DFT results

DFT-r2SCAN run on Σ7 (111) twist grain boundary in fcc Rh finished: smallest distance between two Rh atoms = 2.44 Å